Calculated properties

formula  space group  system  theory  remark  result
tetragonal MgZr2ScRu2  I4mm  -  vdW-DF  -  average DOS within approximately ±0.4 eV of the Fermi level 0.672 states/eV per atom
monoclinic ordered Mg1.5Zn0.25Cd0.25PdSi  Cm  -  GGA-PBEsol  -  average DOS within approximately ±0.4 eV of the Fermi level 0.276 states/eV per atom
monoclinic Hf3V4N7  C2/m  -  vdW-DF2  -  average DOS within approximately ±0.4 eV of the Fermi level 0.333 states/eV per atom
monoclinic HfTa2W8  C2/m  +0.75% [001] uniaxial strain  r²SCAN  -  average DOS within approximately ±0.4 eV of the Fermi level 0.500 states/eV per atom; E(ε) − E(0) 0.820 meV/atom; axial stress under uniaxial loading (tensile positive) 2.160 GPa
Zr8SiC3  R-3m  -  AM05  -  average DOS within approximately ±0.4 eV of the Fermi level 0.563 states/eV per atom
Cd5HgO6  C2/m  +0.8% biaxial strain in the (001) plane  GGA-PBEsol  -  average DOS within approximately ±0.4 eV of the Fermi level 0.294 states/eV per atom; E(ε) − E(0) 0.904 meV/atom; direction-averaged in-plane stress σip (positive for tension) 1.412 GPa
Nb2Mo3Se10  Cm  -  BEEF-vdW  doubtful: the average over energy may be far from the value at the Fermi level itself, and can even change the other way  average DOS within approximately ±0.4 eV of the Fermi level 0.324 states/eV per atom
monoclinic IrSnTe4  C2/m  -  HSE  -  average DOS within approximately ±0.4 eV of the Fermi level 0.376 states/eV per atom
orthorhombic AgCu3Al8  C222  -  WC  doubtful  average DOS within approximately ±0.4 eV of the Fermi level 0.319 states/eV per atom
orthorhombic TaV2Ni6Cd3  Cmmm  -  r2SCAN+rVV10  -  average DOS within approximately ±0.4 eV of the Fermi level 0.782 states/eV per atom
orthorhombic VMoIr10  Imm2  -  SG4  -  average DOS within approximately ±0.4 eV of the Fermi level 0.827 states/eV per atom
trigonal ZrSnPt3Se10  P3m1  +1.6% isotropic strain within the (0001) plane  rVV10  -  average DOS within approximately ±0.4 eV of the Fermi level 0.249 states/eV per atom; E(ε) − E(0) 5.150 meV/atom; direction-averaged in-plane stress σip (positive for tension) 2.145 GPa
orthorhombic Pd5In2  Cccm  -  GGA-PBEsol  -  average DOS within approximately ±0.4 eV of the Fermi level 0.395 states/eV per atom
Cs3RbGa4H4  Pm  -  r2SCAN+D3(BJ)  -  average DOS within approximately ±0.4 eV of the Fermi level 0.241 states/eV per atom
trigonal Ti6PdSn  P3  -  r²SCAN  doubtful: the average over energy may be far from the value at the Fermi level itself, and can even change the other way  average DOS within approximately ±0.4 eV of the Fermi level 1.082 states/eV per atom
tetragonal RhIn3  P42/mnm  pressure: 4 GPa  TASK  -  average DOS within approximately ±0.4 eV of the Fermi level 0.246 states/eV per atom
orthorhombic Ti5MoFe6  Immm  +1.2% [100] uniaxial strain  r²SCAN  doubtful  average DOS within approximately ±0.4 eV of the Fermi level 0.625 states/eV per atom; spin polarization ratio near the Fermi energy 47.70 %; maximum site-projected spin moment 1.218 μ_B
tetragonal Zr3ScPt4Pd8  I4/mmm  -  r2SCAN+SOC  -  average DOS within approximately ±0.4 eV of the Fermi level 0.217 states/eV per atom
tetragonal MnPd4CuGa2  P4/mmm  -  LDA  -  average DOS within approximately ±0.4 eV of the Fermi level 0.416 states/eV per atom; maximum site-projected spin moment 3.495 μ_B
trigonal V2PdAuS4  P312  -  r²SCAN  -  average DOS within approximately ±0.4 eV of the Fermi level 0.459 states/eV per atom
orthorhombic V11Fe  Immm  -  r²SCAN  -  average DOS within approximately ±0.4 eV of the Fermi level 1.314 states/eV per atom; VRH shear modulus G 39.97 GPa; isotropic Young's modulus in the Voigt–Reuss–Hill (VRH) scheme 112.5 GPa; polycrystalline Poisson's ratio ν (Hill average) 0.408; longitudinal sound velocity vl (polycrystalline) 6.229 km s⁻¹; transverse sound velocity vt of the polycrystalline aggregate 2.458 km s⁻¹
orthorhombic Rh6Zn3Al2Ga  Cmmm  -  GAM  -  average DOS within approximately ±0.4 eV of the Fermi level 0.312 states/eV per atom
monoclinic OsGaO4  P21/c  -0.5% isotropic strain within the (100) plane  vdW-DF-cx  -  average DOS within approximately ±0.4 eV of the Fermi level 0.548 states/eV per atom
monoclinic In6S2Se2Te5  C2/m  in the Sb6S2Se2Te5 lattice  LDA  -  average DOS within approximately ±0.4 eV of the Fermi level 0.320 states/eV per atom